Simulation summary

* clean Si(001)-(2×1) surface, band of the wag of H bonded to Ge and Si (mixed with the torsion of GeH2 bonded to Ge; one mode per cell) at the reacting site after the step Ge2H6(g) → Ge2H5* + H* (at neighbouring atoms of two dimers in one row (bare Si and bare Ge)), 2.4 nm² cell: r2SCAN+rVV10 (remark: the product may have lower forms) harmonic wavenumber 753 cm⁻¹, harmonic wavenumber with deuterium substituted for hydrogen 533 cm⁻¹
* wurtzite AlN (P63mc), Y on Al's site next to interstitial N, charge -1, Cs symmetry, local vibrational mode: the 2nd highest of 2, mainly a stretch of Al-N: r²SCAN (remark: may lie within the host's longitudinal optical band) harmonic wavenumber 923 cm⁻¹, harmonic LVM frequency (defect nitrogen as ¹⁵N instead of ¹⁴N) 913 cm⁻¹, vibrational frequency in the harmonic approximation with an N at 1.49 Å from the defect's N labeled as ¹⁵N rather than ¹⁴N 913 cm⁻¹
* 4H-SiC (P63mc), Sc on Si's site next to interstitial O, 4H polytype, charge +1, C1 but nearly Cs symmetry, local vibrational mode: the 2nd highest of 2, mostly of atoms other than the defect's O: HSE06 at r2SCAN's lattice (remark: the ground state's spin is unsure; may lie within the host's longitudinal optical band) harmonic wavenumber 976 cm⁻¹
* Ru(0001) covered by a quarter monolayer of hcp-hollow O in a (2×2) structure, band of the symmetric Ru-O stretch of O bonded to In and three Ru (mixed with the O-In stretch of In bonded to two C and O; one mode per cell) at the reacting site after the step InMe3 → InMe2* + Me*, 1.0 nm² cell: GGA-PBEsol (remark: such values missed their lab check in r2SCAN+rVV10; another conformer than in r2SCAN+rVV10; the product may have lower forms) harmonic wavenumber 535 cm⁻¹